Computed values

DFT (r2SCAN) run on monoclinic SnGaMgCu3O6 (space group C2), (13-1) face finished: surface energy = 0.91 J/m2
r2SCAN+rVV10 run on Al15GeTe8S16 (space group Cm), (110) surface finished: surface energy = 0.54 J/m2
DFT (r2SCAN) run on monoclinic AlScCa3SiS8 (space group Pc), (102) face finished: surface energy = 0.67 J/m2
DFT (r2SCAN) run on tetragonal Cu2Mg3 (space group P42/mnm), (212) face finished: surface energy = 1.11 J/m2
DFT (PBEsol) run on hexagonal Zr5CSb3 (space group P63/mcm), (21-30) face finished: surface energy = 1.37 J/m2
r2SCAN+rVV10 run on tetragonal ZnHgSi2As4 (space group I-4), (102) face finished: surface energy = 0.81 J/m2
DFT (r2SCAN) run on Ir2HfIn (space group I4/mmm), (100) surface finished: surface energy = 2.18 J/m2
DFT (r2SCAN) run on RhNbO4 (space group I41md), (100) surface finished: surface energy = 1.06 J/m2